Calculated properties

When atomic iodine adsorbed on ruthenium (0001) with oxygen preadsorbed at 9.8 atoms/nm² (supercell area of 1.02 nm²) is calculated with rev-vdW-DF2 (remark: this method missed its lab check on clean surfaces), the E_ads (negative if bound) is -2.94 eV and the adsorption energy relative to that on the clean surface (positive = destabilized) is 0.76 eV. When an intact Si-O bond near the interface of amorphous SiO2 on (-201) β-Ga2O3 (1.7 Å into the amorphous SiO2 from interface 1, total charge 0, reaction: Si-O + H2 → Si-H + H-O) is calculated with r²SCAN (remark: one path at one site in one model; the bonds that change differ from those named; an end point may not be fully relaxed; the reactants have a lower arrangement; not checked against measurements), the relative energy of the initial state (zero: separated neutral site and H2 gas molecule) is 0.64 eV. When an Na atom occupying an Nb site in amorphous NbN (site-averaged) is calculated with r²SCAN (remark: not checked against measurements; a learned potential made the glass; sites were chosen for an easy hop of the host's atom), the E_bind to an adjacent Nb vacancy (> 0 for attraction) is 0.17 eV, the jump barrier into an adjacent niobium vacancy is 0.34 eV and the activation energy offset from niobium self-diffusion by vacancy hopping (migration energy difference minus vacancy binding energy) is -1.57 eV. We ran RPBE//r²SCAN+rVV10 on the reaction HCl(g) → HCl(surface, split or whole) on clean 4H-SiC(11-20) after uptake of 3.7 HCl/nm² (1.07 nm² supercell) (remark: r2SCAN+rVV10 missed its lab check on metals) and found that its average reaction energy from zero to this coverage is -2.87 eV and its coverage-averaged reaction energy, 0.9 nm⁻² → this coverage is -2.90 eV. We ran DD-PBE0 on HSE06 geometries on C on B's site next to C on B's site in BN (space group F-43m) (charge -1, spin 1/2, about C1 symmetry, nucleus: B with 4 N at 1.53 to 1.56 Å, 2.5 Å from the atom with the most spin) (remark: this charge is never the stable one; the sign means little, as η is near 1) and found that its nuclear quadrupole coupling constant of ¹¹B is 0.36 MHz. We ran LC-ωPBE-D3(BJ)/SMD//B3LYP-D4 on the aqueous Si(OH)F2-OSiH3 + H3PO4 reaction (Si–O cleavage, SiO2 cluster model) (1 extra explicit H2O, 1 M etchant, associative mechanism) (remark: this method missed its lab check; in ωB97M-V/SMD it lies below a neighboring minimum, so is no barrier from that side) and found that its first transition-state free energy referenced to the reactants at infinite separation (silicon–oxygen bond formation, 25 °C) is 30.1 kJ/mol and its relative free energy of the second transition structure (H transfer) at 25 °C, with the sum of the isolated reactants set to zero is 46.2 kJ/mol. When a surface Al atom (bonded to 5 O; 4.1 Å below the adsorbate-free surface's top heavy atom) beside the adsorbed product of the step O-H* + SiH(NMe2)3 → O-SiH(NMe2)2* + HNMe2 on chlorinated α-Al2O3 (0001), terminal Cl at 5.1 nm⁻², bridging OH at 5.1 nm⁻² (adsorbate coverage of 0.73 per nm²) is calculated with HSE06 ΔSCF on r²SCAN+rVV10 geometries (remark: its lab check passed, but had no case like this; its calibration, in a metal, may not carry over; the product may have lower forms), the BE(Al 2p3/2) relative to E_vac of the surface prior to adsorption (single-line experimental calibration) is 81.44 eV. When a P atom (bonded to O and 3 Cl) of intact adsorbed POCl3 on adsorbate-free Cu (111) facet (adsorbate coverage of 1.14 per nm²) is calculated with PBEsol ΔSCF on r²SCAN+rVV10 geometries (remark: not checked against measurements; at best metastable, as a reacted form is lower), the vacuum-referenced P 2p3/2 BE shift (WF of the adsorbate-free surface added) from P coordinated to O and 3 Cl in POCl3 vapor is -2.41 eV. When Si at the coincidence interface of Rh(111) with O-terminated α-quartz SiO2(0001) (most stable interstitial site, one solute atom per 0.81 nm², matched at 13:4 surface cells, rotated by 13.9°, SiO2 strained by -1.5% and -1.5%) is calculated with r²SCAN (remark: not checked against measurements; an idealized interface, with no sites tried inside the SiO2; may depend strongly on the coverage), the energy change on moving the solute from a substitutional site in bulk Rh to the segregation site is -1.53 eV. We ran r²SCAN+rVV10 on wurtzite-structure GaN containing 12.5 at.% calcium and 12.5 at.% germanium relative to total cations (fully relaxed Ga36Ca6Ge6N48 supercell, one special quasi-random structure) (remark: this method missed its lab check) and found that its basal-plane high-frequency permittivity ε∞,11, 3 ∥ c is 5.59 and its ε∞ parallel to c is 5.69. When V on Al's site in TiAl3 (space group I4/mmm) (the lowest of the inequivalent sites) is calculated with PBEsol on r²SCAN geometries (remark: not checked against measurements), the solution energy of V relative to bulk V and bulk Al is 0.89 eV. When Au_Al at the Sb core of the 30° Shockley partial dislocation in AlSb (space group F-43m) (Burgers vector 1/6⟨112⟩, line along ⟨110⟩, glide plane (111), core structure: glide set, with its core atoms paired along the line, one defect per 17.5 Å of line) is calculated with dielectric-dependent r²SCAN hybrid on r²SCAN geometries (remark: the same calculation in r2SCAN missed its lab check in Si; includes the potential of a charged line, which depends on the cell), the segregation energy from the bulk (charge state -2) to the dislocation core (charge state -1), Fermi level at mid-gap, sign chosen so that positive means attraction is 0.80 eV.